Computed values

formula & system & method & remark & soft-mode frequency (E ∥ a) [cm^-1] & frequency of the soft mode polarized along b [cm^-1] & soft-mode frequency (E ∥ c) [cm^-1] & soft-mode dielectric strength normalised to the sum over all polar phonons (E ∥ a) & soft-mode fraction of the ionic dielectric constant along b & soft-mode share of the c-axis lattice permittivity \\
\hline
Ruddlesden-Popper-type Sr$_{5}$Ti$_{4}$O$_{13}$ with hafnium substituting for 1 of the titanium atoms in 2 formula units & unstressed, C2 symmetry, parent RP cell axes ordered a ≤ b & r2SCAN+rVV10 & this method missed its lab check; functionals disagree on whether it's polar & 36 & 35 & 118 & 0.52 & 0.50 & 0.12 \\
perovskite (SrZrO$_{3}$)_8 cell with Zn occupying 1 and Ta occupying 2 of the Zr positions & most stable configuration found, fully relaxed, P$\bar{1}$ symmetry, pseudocubic a ≤ b ≤ c & DFT-PBEsol & the same calculation in r2SCAN+rVV10 missed its lab check & 208 & 100 & 191 & 0.11 & 0.11 & 0.08 \\